DFT results

Mg2CaHgO4 [R3m], at 15 GPa
functional: PBE+D3(BJ)
electron band mass: 0.43 m0

TiSiC2 [P63mc]
functional: PBEsol
density: 3.591 g cm⁻³
average nearest-neighbor distance: 1.913 Å
lattice constant a: 3.221 Å
c-axis lattice parameter: 10.29 Å
average nearest-neighbor distance at the 4-coordinate Ti site: 2.002 Å

ordered ZnS0.5Se0.5 [P3m1], external pressure of 3 GPa
functional: PBE
lattice constant a: 3.890 Å
c-axis lattice parameter: 12.76 Å
density: 4.803 g cm⁻³
average nearest-neighbor distance: 2.365 Å
smallest first-neighbour distance of selenium: 2.414 Å
longest Se–X distance (X = first-shell neighbor): 2.451 Å

TaCr3CN3 [P3m1]
functional: PBEsol
mean density of states in a window of roughly ±0.2 eV centred on EF: 0.413 states/eV per atom

ordered CdSe0.5Te0.5 [P3m1], ε_biax = -1.6% in the (0001) plane
functional: HSE06
calculated minimum direct energy gap: 1.099 eV

ordered HgS0.8Se0.2 [I-4m2]
functional: LAK
V/N: 28.4 Å3/atom

ordered Hg0.5Cd0.5BaO2 [P4/mmm]
functional: RPBE+U
calculated band gap: 0.00 eV

Ba-Eu-Ga-Pb compound Ba4EuGa5Pb [Amm2]
functional: PBE+U
E_f: -0.50 eV atom⁻¹